formula, space group, case, functional, "anisotropic Eliashberg T_c (r2SCAN, with any spin-orbit correction) [K]"
ruthenium zinc silicide Ru₄ZnSi₃, No. 125, spin-orbit: if heavy, anisotropic Eliashberg theory in r2SCAN, 0.0
scandium indium selenide Sc₂InSe₄, No. 63, -, anisotropic Eliashberg theory in r2SCAN, 0.1